Calculated properties

## C9H12Br2CuN4O3 (P-1)
r2SCAN+rVV10 results
calculated least direct gap: 1.27 eV

## Na$_3$Fe$_2$Cl$_8$ (C2/m)
r2SCAN+U+rVV10 results
calculated whole band gap of the insulating spin: 5.36 eV

## Sr$_2$Co(SeO$_3$)$_2$Cl$_2$ (P2$_1$/c)
r2SCAN+U results
calculated band gap: 3.7 eV

## C$_5$H$_{12}$BaCl$_2$O$_{11}$P$_2$ (C2/m)
r2SCAN with spin–orbit coupling results
valence spin splitting: 0.00 meV
valence spin splitting coefficient α: 0.00 eV Å
conduction spin splitting: 0.00 meV
conduction spin splitting coefficient α: 0.00 eV Å

## Tl$_4$TeCl$_2$ (I$\bar{4}$2d)
r2SCAN+rVV10 results
nearest neighbours (Tl–Cl): 3.12 Å
nearest neighbours (Tl–Te): 3.25 Å

## UFe2Ge2 (I4/mmm, no. 139)
r2SCAN results
electrons per atom (filled shells, Ge 4s): 1.3
band centre from the Fermi level (filled shells, Ge 4s): -9.25 eV
electrons per atom (filled shells, Ge 4p): 3.0
band centre from the Fermi level (filled shells, Ge 4p): -3.31 eV

## V$_2$Co$_2$Ir$_2$ZnAl (P$\bar{4}$m2), 193Ir Mössbauer spectrum
r2SCAN results
isomer shift against Ir metal (Ir): 1.21 mm/s

## Zr$_2$CuAl$_5$ (Pbam)
r2SCAN results
field gradient Vzz (Zr): 0.82 ×10²¹ V/m²
field gradient's asymmetry (Zr): 0.23
quadrupole coupling size (Zr): 3.49 MHz
highest NQR line (Zr): 1.04 MHz
field gradient Vzz (Cu): 3.31 ×10²¹ V/m²
field gradient's asymmetry (Cu): 0.00